Simulation summary

Formula	Case	Method	Remark	Smallest pseudocubic lattice constant [Å]	Intermediate edge length of the pseudocubic cell [Å]	Longest pseudocubic lattice parameter [Å]
(Al, Ta)-codoped t-HfO2 (P42/nmc) with dopants on 6.25% and 6.25% of cation sites, respectively	Hf28Al2Ta2O64 SQS supercell, one configuration, matched to the polar phase's (001) plane at +2% biaxial strain, own lowest-energy orientation	DFT (LDA)	not checked against measurements; the tetragonal cell is distorted, and is tetragonal only on average	4.968	5.040	5.282
Sr-doped tetragonal (P42/nmc) ZrO2 with Sr on 3.12% of cation sites and compensating vacancies on 1.56% of O sites	Zr31SrO63 SQS supercell, one configuration, matched to the polar phase's (111) plane at -3% biaxial strain, own lowest-energy orientation	DFT-PBEsol	not checked against measurements; the tetragonal cell is distorted, and is tetragonal only on average	5.125	5.130	5.265
calcium-doped HfO2 in the polar Pca2_1 phase, Ca on 3.12% of cation sites with compensating V_O on 1.56% of O sites	Hf31CaO63 SQS supercell, one configuration, matched to the polar phase's (001) plane at +2% biaxial strain, own lowest-energy orientation	DFT-r2SCAN	not checked against measurements	4.983	5.134	5.356
P21/c monoclinic phase of ZrO2 with Ge dopants occupying 6.25% of cation sites	Zr30Ge2O64 SQS supercell, one configuration, matched to the polar phase's (001) plane at +1% biaxial strain, own lowest-energy orientation	DFT (LDA)	not checked against measurements	5.048	5.115	5.280
monoclinic (P21/c) ZrO2 with Sc on 6.25% of the cation sites and compensating vacancies on 1.56% of the O sites	clamped to the polar phase's (111) plane at 0% biaxial strain, in its own lowest orientation, one quasi-random Zr30Sc2O63 cell	r2SCAN+rVV10	not checked against measurements; the monoclinic phase is strongly distorted	5.092	5.182	5.382
non-ferroelectric orthorhombic HfO2 with Pbcn symmetry	coherent with the (001) plane of the polar phase at -1% biaxial strain, in its own most stable orientation	DFT (LDA)	not checked against measurements	4.928	5.131	5.615
antipolar o-HfO2 (Pbca) with Ti substituted at 6.25% of the cation sites	Hf30Ti2O64 SQS supercell, one configuration, matched to the polar phase's (111) plane at -3% biaxial strain, own lowest-energy orientation	DFT-PBEsol	not checked against measurements	4.924	4.982	5.148
antipolar orthorhombic (Pbca) Hf0.5Zr0.5O2 with La on 12.5% of the cation sites and Nb on 12.5% of the cation sites	stress-free, one quasi-random Hf12Zr12La4Nb4O64 cell	DFT (LDA)	not checked against measurements	5.035	5.078	5.228
gadolinium-doped HfO2, monoclinic P21/c polymorph, 6.25% cation-site substitution, 1.56% of O sites vacant as compensation	Hf30Gd2O63 SQS supercell, one configuration, matched to the polar phase's (111) plane at -1% biaxial strain, own lowest-energy orientation	r2SCAN+rVV10	not checked against measurements; the monoclinic phase is strongly distorted	5.074	5.157	5.339
lutetium-doped HfO2, monoclinic P21/c polymorph, 12.5% cation-site substitution, 3.12% of O sites vacant as compensation	0 GPa, Hf28Lu4O62 quasirandom supercell, single configuration	r2SCAN+rVV10	not checked against measurements	5.145	5.181	5.302
monoclinic (P21/c) Hf0.5Zr0.5O2	clamped to the polar phase's (101) plane at +3% biaxial strain, in its own lowest orientation, one quasi-random Hf16Zr16O64 cell	DFT-r2SCAN	not checked against measurements	5.019	5.160	5.202
P42/nmc Hf0.75Zr0.25O2 containing 6.25% uncompensated V_O per O site	0 GPa, Hf24Zr8O60 quasirandom supercell, single configuration	r2SCAN+rVV10	not checked against measurements	5.054	5.057	5.158
yttrium-doped ZrO2 in the polar Pca2_1 phase, Y on 6.25% of cation sites with compensating V_O on 1.56% of O sites	Zr30Y2O63 SQS supercell, one configuration, matched to the polar phase's (001) plane at -3% biaxial strain, own lowest-energy orientation	DFT (LDA)	not checked against measurements	4.881	5.064	5.289
P21/c monoclinic ZrO2 doped with Si on 6.25% of cation sites, dopants filling adjacent cation planes in turn, planes normal to b of the polar phase	Zr30Si2O64 supercell, cell shape and volume relaxed to zero stress	DFT-r2SCAN	not checked against measurements; the monoclinic phase is strongly distorted	5.131	5.150	5.373
thulium-doped Hf0.5Zr0.5O2, monoclinic P21/c polymorph, 18.8% cation-site substitution, 4.69% of O sites vacant as compensation	0 GPa, Hf13Zr13Tm6O61 quasirandom supercell, single configuration	DFT-HSE06	not checked against measurements	5.200	5.210	5.343
non-polar orthorhombic (Pbcn) HfO2 with Ce on 12.5% of the cation sites, with the dopants filling adjacent cation planes in turn, normal to the polar phase's b axis	Hf28Ce4O64 supercell, cell shape and volume relaxed to zero stress	r2SCAN+rVV10	-	4.992	5.228	5.670
ZrO2:Al,Sc (antipolar Pbca, Al = 6.25% of cations, Sc = 6.25% of cations, compensating V_O = 3.12% of O sites)	0 GPa, Zr28Al2Sc2O62 quasirandom supercell, single configuration	DFT (LDA)	not checked against measurements	4.988	5.015	5.149
lanthanum-doped Hf0.5Zr0.5O2, monoclinic P21/c polymorph, 6.25% cation-site substitution, 1.56% of O sites vacant as compensation	Hf15Zr15La2O63 SQS supercell, one configuration, matched to the polar phase's (001) plane at +3% biaxial strain, own lowest-energy orientation	DFT (LDA)	not checked against measurements	5.077	5.173	5.382
tetragonal Hf0.5Zr0.5O2 (P42/nmc) whose cation sites are 3.12% La and 3.12% Al and whose O sites are 1.56% vacant for charge compensation	0 GPa, Hf15Zr15LaAlO63 quasirandom supercell, single configuration	r2SCAN+rVV10	not checked against measurements; the tetragonal cell is distorted, and is tetragonal only on average	5.089	5.105	5.130
monoclinic P21/c phase of Hf0.5Zr0.5O2 with 12.5% substitutional Nb on the cation sublattice, compensated by vacancies on 3.12% of the same sublattice	0 GPa, Zr14Hf13Nb4O64 quasirandom supercell, single configuration	DFT-r2SCAN	not checked against measurements	5.115	5.193	5.293
barium-doped ZrO2, monoclinic P21/c polymorph, 6.25% cation-site substitution, 3.12% of O sites vacant as compensation	Zr30Ba2O62 SQS supercell, one configuration, matched to the polar phase's (111) plane at -2% biaxial strain, own lowest-energy orientation	DFT (LDA)	not checked against measurements	5.080	5.117	5.266
non-polar orthorhombic (Pbcn) HfO2 with La on 6.25% of the cation sites and F on 3.12% of the anion sites	stress-free, one quasi-random Hf30La2O62F2 cell	DFT-PBEsol	not checked against measurements	4.966	5.222	5.727
cation-anion co-doped HfO2 (V on 6.25% of metal sites, N on 3.12% of anion sites) in the antipolar orthorhombic Pbca phase	0 GPa, Hf30V2O62N2 quasirandom supercell, single configuration	r2SCAN+rVV10	not checked against measurements	4.973	5.037	5.204
(Gd, Ta)-codoped t-Hf0.5Zr0.5O2 (P42/nmc) with dopants on 12.5% and 12.5% of cation sites, respectively	0 GPa, Hf12Zr12Gd4Ta4O64 quasirandom supercell, single configuration	DFT (LDA)	not checked against measurements	5.060	5.071	5.121